First-principles data

We ran ωB97M-V//ωB97X-D3(BJ) on gaseous TaMeCl3⁺ (cation of: trichloro(methyl)tantalum) and found that its ground-state spin multiplicity is 1. When gaseous CoHCl2⁺ (rearranged, cation of: dichlorohydridocobalt) is calculated with ωB97M-V//ωB97X-D3(BJ), the ground-state spin multiplicity is 4. We ran ωB97M-V//PBE0-D3(BJ) on gaseous RhCp(CO)(PF3) and found that its ground-state spin multiplicity is 1. When gaseous Y(iPr-fmd) (name: (N,N'-diisopropylformamidinato)yttrium) is calculated with ωB97M-V//ωB97X-D3(BJ), the ground-state spin multiplicity is 1. We ran ωB97M-V//ωB97X-D3(BJ) on gaseous YS⁺ (cation of: yttrium monosulfide) and found that its ground-state spin multiplicity is 1. When gaseous WF(OH)⁺ (cation of: fluoro(hydroxo)tungsten) is calculated with ωB97M-V//ωB97X-D3(BJ), the ground-state spin multiplicity is 4. We ran ωB97M-V//ωB97X-D3(BJ) on gaseous RhHCl2 (name: dichlorohydridorhodium) (remark: a ground state's spin is unsure) and found that its ground-state spin multiplicity is 3. We ran ωB97M-V//ωB97X-D3(BJ) on gaseous Nb(NMe2)3 (name: tris(dimethylamido)niobium) and found that its ground-state spin multiplicity is 3. We ran ωB97M-V//ωB97X-D3(BJ) on gaseous Mo(SiCl3)Cl3 and found that its ground-state spin multiplicity is 3. When gaseous VCl3(NiPr2) is calculated with ωB97M-V//PBE0-D3(BJ), the ground-state spin multiplicity is 2. When gaseous TiMeCl (name: chloro(methyl)titanium) is calculated with ωB97M-V//ωB97X-D3(BJ), the ground-state spin multiplicity is 3. We ran ωB97M-V//ωB97X-D3(BJ) on gaseous GaMe(NH3) (name: ammine(methyl)gallium) and found that its ground-state spin multiplicity is 1. We ran ωB97M-V//PBE0-D3(BJ) on gaseous CoHCl and found that its ground-state spin multiplicity is 4. We ran ωB97M-V//ωB97X-D3(BJ) on gaseous Mo(iPrCp)H⁻ (anion of: hydrido(isopropylcyclopentadienyl)molybdenum) (remark: a ground state's spin is unsure) and found that its ground-state spin multiplicity is 6. When gaseous InMe(SMe)⁺ (cation of: (methanethiolato)(methyl)indium) is calculated with ωB97M-V//ωB97X-D3(BJ), the ground-state spin multiplicity is 1. We ran ωB97M-V//ωB97X-D3(BJ) on gaseous Mn(MeCp)(CO)2⁺ (cation of: dicarbonyl(methylcyclopentadienyl)manganese) and found that its ground-state spin multiplicity is 4. When gaseous Ir(EtCp)(C2H4)⁺ (cation of: (ethylcyclopentadienyl)(ethylene)iridium) is calculated with ωB97M-V//ωB97X-D3(BJ), the ground-state spin multiplicity is 2. When gaseous Hf(NH2)⁺ (cation of: amidohafnium) is calculated with ωB97M-V//ωB97X-D3(BJ) (remark: spin-contaminated), the ground-state spin multiplicity is 1. We ran ωB97M-V//ωB97X-D3(BJ) on gaseous MoCpCl⁻ (anion of: chloro(cyclopentadienyl)molybdenum) and found that its ground-state spin multiplicity is 2. When gaseous Y(SH)2⁺ (cation of: bis(sulfanyl)yttrium) is calculated with ωB97M-V//ωB97X-D3(BJ), the ground-state spin multiplicity is 1. We ran ωB97M-V//ωB97X-D3(BJ) on gaseous Zn(NiPr2)⁺ (cation of: (diisopropylamido)zinc) (remark: a ground state's spin is unsure; the ion is at best metastable) and found that its ground-state spin multiplicity is 3. We ran ωB97M-V//ωB97X-D3(BJ) on gaseous Al(iPr)2⁺ (cation of: diisopropylaluminium) and found that its ground-state spin multiplicity is 1. We ran ωB97M-V//ωB97X-D3(BJ) on gaseous VH⁺ (cation of: vanadium monohydride) and found that its ground-state spin multiplicity is 4. When gaseous GeMe(OH) (name: hydroxo(methyl)germanium) is calculated with ωB97M-V//ωB97X-D3(BJ), the ground-state spin multiplicity is 1.